First-principles data

* BaPu2F8 (space group P-1): r2SCAN+U energy of formation -4.19 eV/atom
* Na4SrCl6 (space group Cmcm): DFT (r2SCAN) energy of formation -2.29 eV/atom
* Ga6Ni5Co (space group Immm, No. 71): DFT (r2SCAN) energy of formation -0.33 eV/atom
* Ga4PbCaO8 (space group Imm2, No. 44): DFT (r2SCAN) energy of formation -2.13 eV/atom
* Al2Cu4Zr3 (space group C2/m, No. 12): DFT (r2SCAN) energy of formation -0.30 eV/atom
* Ti5Zn4Ga (space group P4/mmm): DFT (r2SCAN) energy of formation -0.31 eV/atom
* Ba3PuO6 (space group P21/c): r2SCAN+U energy of formation -3.02 eV/atom; vs experimental value: Ba3PuO6 (phase not stated): formation enthalpy -2997 kJ/mol, or -3.1062 eV/atom (single crystal, 298.15 K)
* TiZr2ScO (space group P4/mmm, No. 123): DFT (r2SCAN) energy of formation -1.20 eV/atom